Calculated properties

With r2SCAN meta-GGA, we obtain for orthorhombic Ti2TaB4 (space group Immm, orthorhombic) a second-order elastic constant C44 of 234 GPa, a second-order elastic constant C55 of 233 GPa and a second-order elastic constant C66 of 275 GPa.
With r2SCAN meta-GGA, we obtain for cubic Sr3Ir4Ga4 (space group I-43m, cubic) a size of the Ga NMR quadrupolar coupling CQ of 45.4 MHz and a highest ν_NQR(Ga) of 22.7 MHz.